Ir (Fm-3m), (111) cleavage through a layer of substitutional Cr on Ir sites, 3.91 Cr per nm² or 1 per 4 primitive cells of the plane, neutral cell, cut between atomic planes 2.22 Å apart; r2SCAN (remark: not checked against measurements; r2SCAN probably overstates the clean faces' magnetism); relaxed W<sub>sep</sub> (total for the two surfaces) 5.22 J/m²
Si2 W1 (I4/mmm), mode I cleavage on (111), C11b structure, cut between atomic planes 0.37 Å apart, with Si outermost on both sides; RPBE on rescaled r2SCAN geometries (remark: not checked against measurements); Griffith work of fracture after relaxation in a 1×1 in-plane cell (both fracture surfaces together) 4.42 J/m²; rigid decohesion energy (sum over both surfaces, no relaxation) 4.97 J/m²; peak cohesive stress in unrelaxed cleavage, approximated by the stress at r2SCAN's peak-stress opening 37.5 GPa
Mo (Im-3m), cleavage through a sheet of As on Mo sites in the (100) plane, 2.52 As per nm² or 1 per 4 primitive cells of the plane, neutral cell, cut between atomic planes 1.58 Å apart; r2SCAN+rVV10 on r2SCAN geometries (remark: not checked against measurements; r2SCAN probably overstates the clean faces' magnetism); relaxed W<sub>sep</sub> (total for the two surfaces) 6.46 J/m²
Cu (Fm-3m), (111) cleavage through a layer of substitutional Bi on Cu sites, 9.04 Bi per nm² or 1 per 2 primitive cells of the plane, neutral cell, cut between atomic planes 2.06 Å apart; r2SCAN+rVV10 on r2SCAN geometries (remark: not checked against measurements; the guests by themselves already part the crystal); relaxed W<sub>sep</sub> (total for the two surfaces) 1.407 J/m²
Hf (P6<sub>3</sub>/mmc), mode I cleavage on (10-10), cut between atomic planes 1.84 Å apart; r2SCAN (remark: not checked against measurements; r2SCAN probably overstates the clean faces' magnetism); Griffith work of fracture after relaxation in a 1×1 in-plane cell (both fracture surfaces together) 4.10 J/m²; rigid decohesion energy (sum over both surfaces, no relaxation) 4.15 J/m²; ideal cleavage strength (rigid separation) 21.3 GPa; critical opening δ<sub>c</sub> at peak cohesive stress 0.72 angstrom; rigid W<sub>sep</sub> per broken bond 0.70 eV
TiSi (Pnma), cleavage on the (100) plane, FeB-type structure, axes b < c < a, with a stepped cut in a cell of 4.99 × 7.26 Å; PBEsol on rescaled r2SCAN geometries (remark: not checked against measurements; may be of another magnetic state); ideal work of separation to form two relaxed surfaces in the most favorable configuration found with r2SCAN 5.19 J/m²